Crystal, Case, Method, Remark, Result
"hydroxylated monoclinic HfO2(001), with 7.6 bridging OH per nm²", "etch step *Hf + *OH + HCl(g) + H2O(g) → *Hf-Cl + H2O(g) + H2O(g) (HCl turning OH into H2O, with H2O as the proton's relay), 1.06 nm² cell", ωB97M-V//r²SCAN+rVV10, not checked against measurements, "reaction energy ΔE = E(separated products) − E(separated reactants) 0.30 eV; energy of the separated products relative to the separated reactants, at the most favourable site found 0.07 eV; energy of the adsorbed products relative to the separated reactants, before desorption -1.72 eV"
MoO₂(C₂H₄)F(ads) → MoO₂F(ads) + C₂H₄(ads) on Mo(110), -, RPBE//rev-vdW-DF2, this method puts whole depositions too far uphill, "reaction energy E_rxn, non-interacting separate adsorbates -0.32 eV"
SiClCH₂CHCH₂* → CH₂CHCH₂* + SiCl* on Si-terminated CoSi₂(111), -, RPBE//rev-vdW-DF2, not checked against measurements, "reaction energy E_rxn, non-interacting separate adsorbates -0.16 eV"
RuH₂(PF₃)₂* → RuH(PF₃)₂* + H* on the Al-terminated RuAl(100) surface, -, rev-vdW-DF2, this method puts whole depositions too far uphill, "reaction energy E_rxn, non-interacting separate adsorbates 0.63 eV"
the reaction cyclo[CCH(O)CHCHCH]* → CCHCHCHCHO* on Rh(211), -, optB88-vdW//rev-vdW-DF2, not checked against measurements, "reaction energy E_rxn, non-interacting separate adsorbates -0.91 eV"
"loss of one O atom from adsorbed CCCHCHCHCHCHO to the Cu(111) surface, leaving CHCHCHCHCHCC* and O*", -, r²SCAN+rVV10//rev-vdW-DF2, not checked against measurements, "reaction energy E_rxn, non-interacting separate adsorbates 0.90 eV"
decomposition of chemisorbed or physisorbed SiF₄ to surface-bound SiF₃ and F on Ni/Si-terminated NiSi(111), -, optB88-vdW//rev-vdW-DF2, not checked against measurements, "reaction energy E_rxn, non-interacting separate adsorbates -1.06 eV"
the reaction CH3N(CH3)CH2CHN(CH2)CH3* → CH3N(CH3)CH2CHN(CH2)CH2* + H* on Si-terminated NiSi2(111), -, optB88-vdW//rev-vdW-DF2, not checked against measurements, "reaction energy E_rxn, non-interacting separate adsorbates -0.32 eV"